Computed values

When a Si atom (bonded to 2 O at 1.62 Å and 2 C at 1.78 to 1.91 Å; 2.6 Å from the defect's centre; 0.2 Å into the amorphous SiO2 from the interface) at Si on C's site (charge 0; 2.0 Å into the 4H-SiC from the interface) in a stack of SiO2 on 4H-SiC(11-20) is calculated with r2SCAN ΔSCF on HSE06 geometries (remark: atoms' shifts narrowly missed their lab check; one small model of the interface; the frozen core made Si's shifts 12% too large in test molecules; includes this model's interface dipole), the Si 2p XPS chemical shift from the mean binding energy in the defect-free 4H-SiC interior is 0.74 eV.